DFT results

When KTl2TaO4 (Cm) (-1.5% biaxial strain parallel to (001)) is calculated with r2SCAN, the calculated smallest valence-to-conduction band gap at the same k-point is 3.535 eV.

When LaHTeSe (Pm) is calculated with HSE06+D3, the calculated smallest valence-to-conduction band gap at the same k-point is 2.522 eV.

We ran HSE06 on zinc-blende cadmium sulfide (F-43m) (+3% biaxial strain parallel to (111)) and found that its calculated smallest valence-to-conduction band gap at the same k-point is 1.832 eV. In experiments on unstrained CdS (sphalerite, F-43m), the band gap is 2.42 eV (298 K).

When NiPdAg2O4 (P2/m) (+2% biaxial strain parallel to (001)) is calculated with HSE06, the calculated smallest valence-to-conduction band gap at the same k-point is 1.615 eV.

We ran HSEsol on CsAgCaTe2 (I-4m2) and found that its calculated smallest valence-to-conduction band gap at the same k-point is 2.456 eV.

We ran HSE06 on BeCd3Te4 (I-42m) and found that its calculated smallest valence-to-conduction band gap at the same k-point is 1.995 eV.

We ran r2SCAN0 on Ag4Zn2Si2Se3S5 (P1) (uniaxial strain ε = +1.5% along [100]) and found that its calculated smallest valence-to-conduction band gap at the same k-point is 3.578 eV.

We ran HSE06+D3 on cinnabar (HgS) (P3221) (+0.75% shear strain between [0001] and [1-100]) and found that its calculated smallest valence-to-conduction band gap at the same k-point is 2.612 eV, its energy relative to the unstrained structure is 0.073 meV atom⁻¹ and its shear component of the stress tensor is 0.061 GPa. Experimentally, unstrained HgS (α (cinnabar, hexagonal), P3121) has a band gap of 2.0 eV.

We ran r2SCAN+SOC on K2AgSb (Cmcm) and found that its calculated smallest valence-to-conduction band gap at the same k-point is 1.610 eV.

When Zn4SSe3 (P-43m) (at 4 GPa) is calculated with r2SCAN, the calculated smallest valence-to-conduction band gap at the same k-point is 2.242 eV.

When ThCdNAs (R-3m) (uniaxial strain ε = -1.5% along [11-20]) is calculated with r2SCAN, the calculated smallest valence-to-conduction band gap at the same k-point is 0.826 eV.

When Li2O (P42/mnm) is calculated with HSE06, the calculated smallest valence-to-conduction band gap at the same k-point is 5.219 eV.

When HfZrS2Te2 (Cm) (+2% biaxial strain parallel to (100)) is calculated with HSE06+D3(BJ), the calculated smallest valence-to-conduction band gap at the same k-point is 0.840 eV, the energy relative to the unstrained structure is 7.368 meV atom⁻¹ and the mean in-plane stress (negative in compression) is 2.336 GPa.

We ran mTASK on LiScRhSb (F-43m) and found that its calculated smallest valence-to-conduction band gap at the same k-point is 1.449 eV.

We ran B1WC on Ag2ZnSiS4 (Pmn21) (+1% biaxial strain in the (001) plane) and found that its calculated smallest valence-to-conduction band gap at the same k-point is 2.429 eV. When unstrained Ag2ZnSiS4 (Pc) is measured, the optical gap is 3.28 eV.

When ZnSnPAs (R3m) is calculated with HSE06, the calculated smallest valence-to-conduction band gap at the same k-point is 0.553 eV and the harmonic average of the effective mass of holes over crystal directions is 0.160 m_0.

When P2Te5 (Fdd2) is calculated with HSE06, the calculated smallest valence-to-conduction band gap at the same k-point is 1.315 eV.

When Be2HgZnS4 (R3m) is calculated with HSE06, the calculated smallest valence-to-conduction band gap at the same k-point is 2.128 eV.

When Cd2HfSnO6 (R3) (-3% biaxial strain parallel to (0001)) is calculated with r2SCAN, the calculated smallest valence-to-conduction band gap at the same k-point is 2.755 eV.

We ran r2SCAN on Zr3S3SeTe2 (Cm) (+3% equibiaxial strain in (001), other strain components zero) and found that its calculated smallest valence-to-conduction band gap at the same k-point is 0.669 eV.

We ran DD-RSH-CAM on K4H2ClBr (P2/m) (-3% biaxial strain parallel to (001)) and found that its calculated smallest valence-to-conduction band gap at the same k-point is 6.742 eV.

When MgCd2Zn3S6 (P3m1) is calculated with DSH, the calculated smallest valence-to-conduction band gap at the same k-point is 3.323 eV.

When CdAsO2Cl (P21/m) is calculated with PBE0, the calculated smallest valence-to-conduction band gap at the same k-point is 4.670 eV.

When Zn4As2IBr (I-4) (-1.6% biaxial strain in the (100) plane) is calculated with DD-r2SCANH, the calculated smallest valence-to-conduction band gap at the same k-point is 2.588 eV.

When Ca4PSbBr2 (P2/m) is calculated with HSE06, the calculated smallest valence-to-conduction band gap at the same k-point is 1.657 eV.

We ran DD-RSH-CAM on Cs2CaI3Cl (Immm) and found that its calculated smallest valence-to-conduction band gap at the same k-point is 6.686 eV.

We ran PBEsol+D3(BJ) on Rb4Na2AsP (P-6m2) and found that its calculated smallest valence-to-conduction band gap at the same k-point is 0.217 eV.

When CsLiSeO4 (F-43m) is calculated with HSE06, the calculated smallest valence-to-conduction band gap at the same k-point is 6.148 eV.

When orthorhombic sodium tetrafluoroborate (external pressure of 3 GPa) is calculated with r2SCAN+D4, the calculated smallest valence-to-conduction band gap at the same k-point is 9.861 eV.

When Mg2HgZn2Se5 (R3m) is calculated with RS-DDH, the calculated smallest valence-to-conduction band gap at the same k-point is 1.680 eV.

When half-Heusler YNiBi (external pressure of 8 GPa) is calculated with WC, the calculated smallest valence-to-conduction band gap at the same k-point is 1.164 eV.

We ran r2SCAN0 on 8H-silicon carbide (P63mc) (+3% axial strain along [1-100] at fixed cross-section) and found that its calculated smallest valence-to-conduction band gap at the same k-point is 4.727 eV. Experimentally, unstrained SiC (3C, F-43m) has a smallest direct gap of 6.0 eV (298 K).